* Mg dopant on the Al sublattice at the (21-30)-plane 180° domain wall in wurtzite AlN, charge state -1, one defect per 83 Å² of an IDB* kinked every 2½ cells, wall step displacing the kinks, +4% biaxial strain perpendicular to the polarization: r2SCAN on r2SCAN+rVV10 geometries (remark: not checked against measurements; uncorrected for its images' field, which can attract the wall) domain-wall binding energy of the defect (positive = bound) 0.119 eV, abs(ΔE) between the two domains 0.000 eV
* self-supporting (112)-cut sheet of tetragonal anatase (I41/amd) TiO2 made up of 6 layers of cations, before adsorption: r2SCAN+rVV10 (remark: not checked against measurements) specific surface energy (mean of both faces) 1.18 J m-2, absolute vacuum-level difference between the two surfaces 0.01 eV